| compound | symmetry | system | functional | remark | result |
|---|---|---|---|---|---|
| ScSiSe3 | R-3, No. 148 | +4.5% biaxial strain parallel to (0001), zero out-of-plane strain | r²SCAN+D3(BJ) | - | ΔE vs. the undeformed cell 37.27 meV per atom; mean in-plane normal stress in the tension-positive convention 5.141 GPa |
| chalcopyrite CdGeAs2 | - | -3.6% biaxial strain parallel to (100), zero out-of-plane strain | PET-OMat-S (machine-learned potential) | - | ΔE vs. the undeformed cell 26.03 meV per atom; mean in-plane normal stress in the tension-positive convention -4.786 GPa |
| kesterite Cu2ZnSnSe4 | I-4 | +1.5% biaxial strain in the (110) plane | PET-OMat-S+D3(BJ) (machine-learned potential) | - | ΔE vs. the undeformed cell 3.444 meV per atom; mean in-plane normal stress in the tension-positive convention 1.594 GPa |
| NbTaN | Cm, No. 8 | (001) plane strained biaxially by -0.75% | PET-OMAD-S (machine-learned potential) | - | ΔE vs. the undeformed cell 1.665 meV per atom; mean in-plane normal stress in the tension-positive convention -2.747 GPa |
| BaMgAgGa | R3m | +3.6% uniaxial strain along [0001], other dimensions held | DFT (PBEsol) | doubtful | ΔE vs. the undeformed cell 5.290 meV per atom |
| CaSrTe4 | P4/nbm, No. 125 | under uniaxial strain of +1.6% in the [110] direction, other dimensions fixed | DFT (PBEsol) | - | ΔE vs. the undeformed cell 2.239 meV per atom; uniaxial stress σ (positive in tension) 1.474 GPa |
| Si2GeSn | P2/m, No. 10 | (010) plane strained biaxially by +1.5% | DFT (PBEsol) | - | ΔE vs. the undeformed cell 4.429 meV per atom; mean in-plane normal stress in the tension-positive convention 1.990 GPa |
| In5Ga2AlN8 | P3m1 | +3.38% shear strain between [1-100] and [11-20] | GFN1-xTB (tight binding) | - | ΔE vs. the undeformed cell 2.015 meV per atom; τ 1.173 GPa |